Calculated properties

Formula & Symmetry & Functional & High-frequency dielectric constant ε$_∞$ (r2SCAN) \\
\hline
HgAg$_4$Si$_2$S$_7$ & Cc, no. 9 & r²SCAN & 6.44 \\
Al$_3$AgAs$_2$Te$_2$ & P$\bar{4}$m2, no. 115 & r²SCAN & 8.01 \\
Ta$_2$Sr$_4$O$_9$ & P$\bar{3}$c1, no. 165 & r²SCAN & 3.55 \\
Bi$_4$Ag$_3$Dy$_3$ & I$\bar{4}$3d, no. 220 & r²SCAN & 28.11 \\